{"formula": "TiRhAl₂", "sg": "Pmc2₁", "xc": "vdW-DF-C09", "density of states within about 0.2 eV of the Fermi energy [states/eV per atom]": 0.833}
{"formula": "MoTiAgAl₆", "sg": "P2", "case": "at 7.5 GPa", "xc": "LDA", "density of states within about 0.2 eV of the Fermi energy [states/eV per atom]": 0.663}